Calculations on a (11-20)-oriented surface of GeSi3C3Sn (P3m1, trigonal) (5.0 Å film) with PBE (remark: doubtful) yield a density of states N(E) averaged over approximately E_F ± 0.2 eV of 0.271 states/eV per atom.

Calculations on LiFeAs (P4/nmm) with LDA (remark: doubtful) yield a density of states N(E) averaged over approximately E_F ± 0.2 eV of 0.619 states/eV per atom.

With PBEsol, we obtain for a (10-10)-oriented surface of Al2In (P-3m1, trigonal) (8.0 Å film) a density of states N(E) averaged over approximately E_F ± 0.2 eV of 0.496 states/eV per atom.

Calculations on a (110)-oriented surface of rock-salt GdN (5.2 Å film) with PBEsol (remark: doubtful) yield a density of states N(E) averaged over approximately E_F ± 0.2 eV of 0.250 states/eV per atom and a spin polarisation of the electronic states near the Fermi level of 83.77 %.

Calculations on a (010)-oriented surface of FeB-type NiY (4.1 Å film) with PBEsol (remark: doubtful) yield a density of states N(E) averaged over approximately E_F ± 0.2 eV of 0.509 states/eV per atom.

With LDA, we obtain for the (100) surface of Cd (I4/mmm) (13.4 Å film) a density of states N(E) averaged over approximately E_F ± 0.2 eV of 0.339 states/eV per atom.

Calculations on ordered Sn0.5Ge0.5 (Imm2, orthorhombic) with PBE (remark: doubtful) yield a density of states N(E) averaged over approximately E_F ± 0.2 eV of 0.060 states/eV per atom.

Calculations on the (001) surface of rock-salt TiN (Fm-3m) (6.3 Å film) with WC yield a density of states N(E) averaged over approximately E_F ± 0.2 eV of 0.387 states/eV per atom.

Calculations on a (001) film of TiSi2 (about 11 Å thick) with SCAN yield a density of states N(E) averaged over approximately E_F ± 0.2 eV of 0.542 states/eV per atom.

With PBE, we obtain for the (001) surface of AuZr2 (I4/mmm) (11.4 Å film) a density of states N(E) averaged over approximately E_F ± 0.2 eV of 1.247 states/eV per atom.

Calculations on a thin film exposing the (010) face of PbIn (about 10 Å thick ({110} on the underlying cubic axes)) with PBEsol (remark: doubtful) yield a density of states N(E) averaged over approximately E_F ± 0.2 eV of 0.530 states/eV per atom.

Calculations on a (100)-oriented surface of SnMnGe (P4/nmm, tetragonal) (10.8 Å film) with PBE (remark: not the ground state) yield a density of states N(E) averaged over approximately E_F ± 0.2 eV of 0.677 states/eV per atom, a spin polarisation of the electronic states near the Fermi level of -17.02 % and a maximum spin magnetic moment on a single atom of 2.844 μB.

With PBEsol, we obtain for a (0001)-oriented surface of ordered W0.8Mo0.2 (R-3m, rhombohedral) (9.1 Å film) a density of states N(E) averaged over approximately E_F ± 0.2 eV of 0.719 states/eV per atom.

Calculations on a thin film exposing the (311) face of Rh (about 11 Å thick) with PBEsol yield a density of states N(E) averaged over approximately E_F ± 0.2 eV of 1.497 states/eV per atom.

With PBE+D3(BJ), we obtain for a two-dimensional structure of ReMoS4 (Pmmn, orthorhombic) (1 layer) a density of states N(E) averaged over approximately E_F ± 0.2 eV of 0.510 states/eV per atom.

With PBEsol, we obtain for a thin film exposing the (001) face of ZrC (about 9 Å thick) a density of states N(E) averaged over approximately E_F ± 0.2 eV of 0.177 states/eV per atom.

With PBE, we obtain for a (010)-oriented surface of orthorhombic Ni2Si (5.6 Å film) a density of states N(E) averaged over approximately E_F ± 0.2 eV of 0.615 states/eV per atom.

With r2SCAN, we obtain for BiPb (P4/mmm, tetragonal) a density of states N(E) averaged over approximately E_F ± 0.2 eV of 0.488 states/eV per atom and a mean Fermi speed of 11.67 10⁵ m/s.

Calculations on a (100)-oriented surface of rutile VO2 (11.5 Å film) with PBE yield a density of states N(E) averaged over approximately E_F ± 0.2 eV of 0.458 states/eV per atom, a spin polarisation of the electronic states near the Fermi level of 96.42 % and a maximum spin magnetic moment on a single atom of 1.301 μB.

Calculations on Ni2SiGe (Pmc21) with rev-vdW-DF2 yield a density of states N(E) averaged over approximately E_F ± 0.2 eV of 0.256 states/eV per atom.

With PBE, we obtain for a thin film exposing the (100) face of SnAg3 (about 7 Å thick, with Pd for the outermost Ag) (remark: doubtful) a density of states N(E) averaged over approximately E_F ± 0.2 eV of 0.367 states/eV per atom.

Calculations on Ti2CN (P4/mmm, tetragonal) with PW91 yield a density of states N(E) averaged over approximately E_F ± 0.2 eV of 0.319 states/eV per atom and a mean Fermi speed of 5.950 10⁵ m/s.

With BLYP, we obtain for the (001) surface of rock-salt HfN (Fm-3m) (9.0 Å film) a density of states N(E) averaged over approximately E_F ± 0.2 eV of 0.425 states/eV per atom.

With PBE, we obtain for the (010) surface of MnP-type PdSi (Pnma) (6.9 Å film) a density of states N(E) averaged over approximately E_F ± 0.2 eV of 0.371 states/eV per atom.

With LDA, we obtain for the (010) surface of PtPdSi2 (Pmc21) (17.8 Å film) a density of states N(E) averaged over approximately E_F ± 0.2 eV of 0.427 states/eV per atom.

Calculations on the (100) surface of Ta3WN4 (Imm2) (5.8 Å film) with r2SCAN yield a density of states N(E) averaged over approximately E_F ± 0.2 eV of 0.506 states/eV per atom.

Calculations on ordered Nb0.5Ta0.5 (Cmmm, orthorhombic) with PBE yield a density of states N(E) averaged over approximately E_F ± 0.2 eV of 1.379 states/eV per atom and a mean Fermi speed of 5.446 10⁵ m/s.

With PBE+D3(BJ), we obtain for a two-dimensional structure of Y2C2IBr (Cm, monoclinic) (2 layers) a density of states N(E) averaged over approximately E_F ± 0.2 eV of 0.282 states/eV per atom.

With PBEsol, we obtain for a (110)-oriented surface of alpha-Th (10.5 Å film) a density of states N(E) averaged over approximately E_F ± 0.2 eV of 1.806 states/eV per atom.

With LDA, we obtain for a (001)-oriented surface of ZnMg2 (C2/m, monoclinic) (21.3 Å film) (remark: doubtful: the k-mesh, or the interpolation on it, may be too coarse) a density of states N(E) averaged over approximately E_F ± 0.2 eV of 0.365 states/eV per atom.

Calculations on a thin film exposing the (100) face of CuNi (about 8 Å thick ({111} on the underlying cubic axes), with Pd for the outermost Cu) with PBEsol (remark: doubtful) yield a density of states N(E) averaged over approximately E_F ± 0.2 eV of 1.413 states/eV per atom and a maximum spin magnetic moment on a single atom of 0.553 μB.

With PBE, we obtain for ordered MoAs0.5P0.5 (Pmn21, orthorhombic) a density of states N(E) averaged over approximately E_F ± 0.2 eV of 0.565 states/eV per atom, a modulus of rigidity (Hill average) of 97.34 GPa, a VRH Young's modulus of 248.0 GPa, a Hill-averaged Poisson ratio of 0.274, an aggregate compressional wave velocity V_P of 6.266 km s⁻¹ and a polycrystalline transverse sound velocity of 3.497 km s⁻¹.